compound & symmetry & case & theory & remark & surface energy [J/m2] \\
\hline
WPt5Cu4 & P4/mmm & (110) surface, 7.8 Å film & BEEF-vdW & doubtful: it includes the strain energy of another functional's geometry & 1.90 \\
Mg2TaPt3(110) slab & P4/mmm & 8.1 Å thick film & HISS & doubtful: it includes the strain energy of another functional's geometry & 1.97 \\
SrMg2O3 & Immm & (010) surface, 6.2 Å film & rigid-ion Morse (force field) & - & 0.92 \\
ScAgGa & P-62m & (10-10) surface, 19.2 Å film & r²SCAN & - & 1.44 \\
V2AlN(11-20) slab & P63/mmc & 5.7 Å thick film & HSEsol & doubtful: it includes the strain energy of another functional's geometry & 2.65 \\
BaAu2InSn & I-4m2 & (100) surface, 4.6 Å film & TM & doubtful: it includes the strain energy of another functional's geometry & 0.83 \\
Bi3TeSe3(010) slab & P21/m & 10.1 Å thick film & HSE & doubtful: it includes the strain energy of another functional's geometry & 0.17 \\
CaPt2AlSi(100) slab & P4/nmm & 4.1 Å thick film & r²SCAN & - & 1.19 \\
Ta2SnO6(110) slab & C2/m & 10.6 Å thick film & r2SCAN+rVV10 & doubtful: it includes the strain energy of another functional's geometry & 0.75 \\
MgCN2(10-10) slab & R-3m & 7.5 Å thick film & DFT-LDA & doubtful: it includes the strain energy of another functional's geometry & 1.57 \\
In2TiF6(010) slab & C2/m & 3.8 Å thick film & GGA-PBEsol & - & 0.15 \\
In2Te(010) slab & Cmcm & 6.5 Å thick film & HSE & doubtful: it includes the strain energy of another functional's geometry & 0.25 \\